Computed values

PET-OMAD-S (machine-learned potential) gives LiScSe2 (P-3m1) a minimum optical phonon frequency ω_min at the Γ point (imaginary modes negative) of 127.3 cm^-1.

HSE12 predicts that tetragonal Ga₃Zn (I4/mmm) has a calculated bandgap of 0.00 eV.